Calculated properties

r²SCAN gives an O atom (bonded to 2 In, 1 Ga and 1 Zn; 3.12 Å from the defect) at an O vacancy holding one H (charge +1; as H on metal; the missing O was bonded to 1 In, 2 Ga and 1 Zn; nearest metals Zn at 2.0 Å, Ga at 2.2 Å, In at 2.3 Å, Zn at 3.3 Å and Ga at 3.4 Å) in amorphous InGaZnO4 (remark: such values missed their lab check; a learned potential made the glass; includes a lasting rearrangement of the glass) a ¹⁷O QCC (C_Q) of 2.73 MHz and an EFG asymmetry parameter η of 0.62. r2SCAN+rVV10 gives α-quartz SiO2(0001) with initially 9.7 Q2 silanols (OH groups) per nm², after 2.8 HCl per nm² have adsorbed (in-plane supercell area: 1.44 nm2) (remark: from a provisional projection) a Cl-H ICOHP (avg.), added Cl attached to 1 H of -7.40 eV and an ICOBI bond index of the Cl–H bonds, averaged over added Cl with H coordination number 1 of 0.79. harmonic transition-state theory on optB88-vdW//rev-vdW-DF2 gives the reaction Ru(tmm)* + O* → Ru* + CH2C(CH2)CH2O* on Ru(10-11) (tmm: trimethylenemethane) (remark: the same calculation in rev-vdW-DF2 missed its lab check on barriers; the saddle is only one stage's, and another may be higher; DFT didn't follow the whole path) a common logarithm of the rate constant of the forward reaction in s⁻¹ per site, at 200 °C and unit coverages of -8.4, a common logarithm of the rate constant of the forward reaction in s⁻¹ per site, at 300 °C and unit coverages of -4.6, a common logarithm of the rate constant of the forward reaction in s⁻¹ per site, at 400 °C and unit coverages of -1.9 and a base-10 logarithm of the per-site reverse rate constant in s⁻¹ at 300 °C and unit coverages of 4.8.